## Heusler InCu2Pr
r2SCAN results
states at the Fermi level: 0.32 per eV per atom